With r2SCAN, we obtain for a neutral N-site vacancy in rhombohedral Hf<sub>3</sub>Mg<sub>2</sub>Li<sub>2</sub>N<sub>6</sub> (R-3m, #166) (N-rich chemical potentials) a ΔE<sub>f</sub> of 4.25 eV.
With r2SCAN, we obtain for a neutral O-site vacancy in triclinic Zr<sub>3</sub>Sc<sub>4</sub>O<sub>12</sub> (P-1, #2) (O-rich chemical potentials) a ΔE<sub>f</sub> of 6.55 eV.
Calculations on a neutral O-site vacancy in monoclinic ThSc<sub>8</sub>Ca<sub>3</sub>O<sub>16</sub> (Pm, #6) (O-rich chemical potentials) with r2SCAN yield a ΔE<sub>f</sub> of 6.67 eV.
Calculations on a neutral O vacancy in Li3VO4 (Pmn21) (O-rich) with r2SCAN yield a ΔE<sub>f</sub> of 5.66 eV.
Calculations on a neutral Ta-site vacancy in orthorhombic TaZn<sub>2</sub>N<sub>3</sub> (Cmc2<sub>1</sub>, #36) (Ta-rich chemical potentials) with r2SCAN yield a ΔE<sub>f</sub> of 8.13 eV.
With r2SCAN, we obtain for a neutral Cu vacancy in YCu3Au2 (R3m) (Cu-rich) a ΔE<sub>f</sub> of 0.69 eV.
With PBEsol, we obtain for a neutral La-site vacancy in rhombohedral Pt<sub>6</sub>La<sub>4</sub>CaNaAs<sub>6</sub> (R-3, #148) (La-rich chemical potentials) a ΔE<sub>f</sub> of 5.36 eV.
Calculations on a neutral Cd vacancy in Cd6Te5S (Cm) (Cd-rich) with r2SCAN+rVV10 yield a ΔE<sub>f</sub> of 2.69 eV.
With r2SCAN, we obtain for a neutral N-site vacancy in monoclinic ZrSc<sub>4</sub>MgN<sub>6</sub> (C2/m, #12) (N-rich chemical potentials) a ΔE<sub>f</sub> of 3.40 eV.
With r2SCAN, we obtain for a neutral Ni-site vacancy in trigonal Pt<sub>2</sub>NiSc<sub>3</sub> (P-3m1, #164) (Ni-rich chemical potentials) a ΔE<sub>f</sub> of 0.52 eV.
With r2SCAN, we obtain for a neutral O-site vacancy in monoclinic ZrHfSr<sub>2</sub>O<sub>6</sub> (P2<sub>1</sub>/c, #14) (O-rich chemical potentials) a ΔE<sub>f</sub> of 7.13 eV.
Calculations on a neutral N vacancy in BaZrN2 (P4/nmm) (N-rich) with PBEsol yield a ΔE<sub>f</sub> of 2.64 eV.